Calculated properties

- V3SiC (space group No. 62), neutral v_{Si}, 40 atoms per supercell: MS-B86bl electronic DOS in a window of about ±0.4 eV centered on the Fermi energy 0.635 states/eV per atom
- titanium molybdenum silicide Ti3MoSi4 (space group No. 47), neutral C_{i}, 32 atoms per supercell: DFT (r2SCAN) maximum host-atom displacement 0.679 Å
- magnesium zinc tin oxide MgZnSn6O8, two-dimensional crystal: LAK (remark: doubtful) electron affinity 2.22 eV
- intermetallic Pd2CuAl(100) (space group No. 139), t_film = 12.0 Å: hybrid DFT (HSE06) (remark: doubtful) electronic DOS in a window of about ±0.2 eV centered on the Fermi energy 0.237 states/eV per atom
- tantalum niobium molybdenum carbide Ta4NbMoC3 (space group No. 156), neutral V_{Ta} (site 1 of 4), 36-atom cell, chemical potentials of the pure elements: DFT (r2SCAN) formation energy E_f 5.09 eV
- niobium sulfide Nb3S4 (space group No. 176), N_{S} (6-fold site), 1 of 16 replaced: DFT-LDA (remark: doubtful: it includes the strain energy of another functional's geometry) ΔE_sub 0.46 eV
- intermetallic AuCu5Sn6(11-20) (space group No. 148), t_film = 7.2 Å: hybrid DFT (HSE06) (remark: doubtful: it includes the strain energy of another functional's geometry) surface energy σ 0.84 J/m²
- tantalum molybdenum chromium nitride TaMo2CrN2 (space group No. 99), Pb_{Ta}, 1 of 4 replaced: hybrid DFT (HSE06) (remark: doubtful) largest atomic spin magnetic moment 2.636 μ_B
- hexagonal hafnium diboride(11-20), t_film = 10.9 Å: r²SCAN+rVV10 work function Φ 4.55 eV [observed: HfB2 (P6/mmm): work function = 3.83 eV]
- titanium tin tantalum sulfide TiSn2TaS8 (space group No. 10), two-dimensional crystal, 2 monolayers: r²SCAN+D3(BJ)-ATM (remark: doubtful) electronic DOS in a window of about ±0.2 eV centered on the Fermi energy 0.170 states/eV per atom
- cesium sodium silver oxide CsNa2AgO2 (space group No. 69): hybrid DFT (HSE06) (remark: doubtful: two programs disagree under PBEsol) cell length c 10.23 Å
- niobium cobalt gallium antimonide Nb2Co2GaSb (space group No. 122), Ta_{Nb}, 1 of 8 replaced: DFT (r2SCAN) calculated largest eigenvalue gap in the neighborhood of the Fermi level 1.019 eV, calculated E_gap (HOMO-LUMO) 1.019 eV
- Co2PdAl3 (space group P4/mmm), (110) surface, 7.9 Å film: DFT (PBEsol) work function Φ 4.91 eV
- Tl2HgSiTe4(001) (space group No. 121), t_film = 17.5 Å: TASK work function Φ 5.16 eV
- tantalum copper nitride Ta8CuN9 (space group No. 160), middle pair: DFT (PBEsol) electronic DOS in a window of about ±0.4 eV centered on the Fermi energy 0.269 states/eV per atom, energy of the pair relative to the two isolated defects 0.388 eV
- silver copper oxide AgCuO2 (space group No. 14): DFT (r2SCAN) a-axis length 5.832 Å, unit-cell parameter b 3.278 Å, cell length c 5.100 Å, calculated density 7.298 g/cm3, mean distance to the closest neighbouring atom 1.926 Å, conventional unit-cell parameter β 108.3 °
- Nb2CuAl3 (space group P63/mmc), (10-10) surface, 8.8 Å film: DFT (r2SCAN) electronic DOS in a window of about ±0.2 eV centered on the Fermi energy 0.567 states/eV per atom
- Ga7AlP2As6 (space group No. 160), Ge_{Ga} (site 6 of 7), 1 of 21 replaced: DFT (r2SCAN) (remark: doubtful) cell spin magnetic moment 0.432 μ_B, largest atomic spin magnetic moment 0.064 μ_B
- zinc molybdate (space group No. 14): DFT (PBEsol) a-axis length 6.002 Å, unit-cell parameter b 10.23 Å, cell length c 11.79 Å, conventional unit-cell parameter β 120.4 °
- intermetallic Y3NiIn2Ga3(10-10) (space group No. 189), t_film = 6.1 Å: BEEF-vdW work function Φ 3.68 eV
- Y3CuAl3Si2 (space group P31m): HSE12s electronic DOS in a window of about ±0.4 eV centered on the Fermi energy 0.334 states/eV per atom
- AlSiCN(11-20) (space group No. 156), t_film = 9.3 Å: HSEsol E_vac − E_VBM 5.87 eV
- ScCu5 (space group P6/mmm): hybrid DFT (HSE06) C33 204.2 GPa, C44 36.51 GPa, Poisson's ratio ν_H in the Hill approximation 0.318
- ruthenium silicide Ru5Si3 (space group No. 193), neutral H_{i}, 32 atoms per supercell: DFT (r2SCAN) electronic DOS in a window of about ±0.4 eV centered on the Fermi energy 0.653 states/eV per atom